Formula  System  Method  Remark  Removal energy (at the easiest site found, with any ligands taken from the surface) [eV]
O/Ir(111) with 7.9 O atoms nm⁻² adsorbed on the originally clean surface  removal of one surface atom as Ir(g), 0.76 nm² supercell  RPBE//r²SCAN+rVV10  not checked against measurements; an upper bound  7.02
partially Cl-substituted Ge(111):H (one H per top Ge atom, 7.2 H nm⁻² exchanged for Cl)  removal of one surface atom as GeCl2(g), 1.25 nm² supercell  r²SCAN+rVV10  not checked against measurements; an upper bound  3.83